Calculated properties

DFT (r2SCAN) gives Cu3NiLi2 (R-3m, #166) a density of 5.62 g/cm³, a cohesive energy of 3.26 eV/atom and a states at Fermi level of 0.337 per eV per atom.

DFT (r2SCAN) predicts that ScCsTeS (Pnma, #62) has a net moment of 0.0 μB per atom.

hybrid DFT (HSE06) gives LaLiB2O5 (C2, #5) a calculated band gap of 6.9 eV.

r²SCAN+U predicts that rhombohedral FeBiO3 has a shear modulus of 44.7 GPa and a Young's modulus of 118 GPa.

r²SCAN+rVV10 predicts that CNCl3 (Pnma, #62) has a net moment of 0.0 μB per atom.

DFT (r2SCAN) gives CaB2C2 (I4/mcm) a volume of 11 Å³ per atom.

hybrid DFT (HSE06) gives BaMnSbF (P4/nmm) a calculated least direct gap of 1.54 eV.

DFT (r2SCAN) predicts that Zn9Zr2La (R-3m, #166) has a net moment of 0.2 μB per atom.

DFT (r2SCAN) predicts that Be11C4N2 (C2/m) has a density of 2.33 g/cm³, an energy above competing phases of 43 meV/atom and a cohesive energy of 5.33 eV/atom.

r²SCAN+U gives Mn2NaO4 (C2/m, #12) a calculated band gap of 0.0 eV.

DFT (r2SCAN) predicts that Rb7V2F11 (I4/mmm) has a largest atomic moment of 2.23 μB, a magnetisation of 0.00 T and a lead of parallel spins over the best other order of -40 meV per magnetic atom.

DFT-PBE predicts that IrZr (Pnma, #62) has a net moment of 0.0 μB per atom.